According to r2SCAN+rVV10, C11H23N3OS2 [P-1] has a ΔEf of -0.2 eV per atom.
At the r2SCAN+U level, La2ZnNiO6 [R-3] shows a ΔEf of -2.6 eV per atom.
At the r2SCAN level, Zr2NiIr [Amm2] shows a ΔEf of -0.7 eV per atom.
According to r2SCAN+U, V4O7F5 [C2] has a ΔEf of -2.6 eV per atom.
According to r2SCAN+rVV10, NiPtTe4 [P2/m] has a ΔEf of -0.3 eV per atom.
According to r2SCAN+rVV10, RaHgBr4 [I41/amd] has a ΔEf of -1.4 eV per atom.
At the r2SCAN level, Ac2UAs2N2 [C2/m] shows a ΔEf of -1.7 eV per atom.
According to r2SCAN, NASICON-type Ti4Sn(PO4)6 has a ΔEf of -2.7 eV per atom.
At the r2SCAN level, Hf2CTe [P63/mmc] shows a ΔEf of -0.9 eV per atom.
According to r2SCAN+rVV10, C20H32Ag2N6O6P2 [P-1] has a ΔEf of -0.2 eV per atom.
According to r2SCAN, Nb6MoRu3 [P21/m] has a ΔEf of -0.3 eV per atom.
According to r2SCAN+rVV10, RhGeTe4 [C2/m] has a ΔEf of -0.2 eV per atom.
According to r2SCAN, Mn3Co [Cmcm] has a ΔEf of -0.1 eV per atom.
According to r2SCAN, KB3H8 [P21/m] has a ΔEf of -0.3 eV per atom.
At the r2SCAN level, V12As7 [P-6] shows a ΔEf of -0.6 eV per atom.
At the r2SCAN level, Zn3Ga6Sn [Cmc21] shows a ΔEf of 0.1 eV per atom.
According to r2SCAN, VMnAlB2 [Amm2] has a ΔEf of -0.5 eV per atom.
According to r2SCAN+rVV10, SrIn2Bi2 [Cmcm] has a ΔEf of -0.4 eV per atom.
At the r2SCAN level, Sr2LaPuO6 [P21/c] shows a ΔEf of -3.3 eV per atom.
At the r2SCAN level, Y2MgIr2 [C2/c] shows a ΔEf of -0.8 eV per atom.
According to r2SCAN+rVV10, Y2Se3 [P21/m] has a ΔEf of -2.1 eV per atom.
At the r2SCAN level, Fr2SrF4 [I4/mmm] shows a ΔEf of -3.4 eV per atom.
At the r2SCAN level, Ac4FeOS6 [Cm] shows a ΔEf of -2.4 eV per atom.
At the r2SCAN level, BaNi8P4 [I4/m] shows a ΔEf of -0.7 eV per atom.
At the r2SCAN level, Pu2N2F [C2/m] shows a ΔEf of -2.2 eV per atom.
At the r2SCAN level, MnCoP2 [P21/m] shows a ΔEf of -0.5 eV per atom.
At the r2SCAN level, La2Pd4GaSn [P-3m1] shows a ΔEf of -0.9 eV per atom.
At the r2SCAN+rVV10 level, CrSbSe4 [C2/m] shows a ΔEf of -0.5 eV per atom.
According to r2SCAN, CeCoGa5 [P4/mmm] has a ΔEf of -0.4 eV per atom.
According to r2SCAN+rVV10, C11H10F3IN2O3S [P-1] has a ΔEf of -0.4 eV per atom.
According to r2SCAN, La2Ni4InSb3 [P-4m2] has a ΔEf of -0.7 eV per atom.
At the r2SCAN level, Ba2BiRuO6 [Fm-3m] shows a ΔEf of -2.0 eV per atom.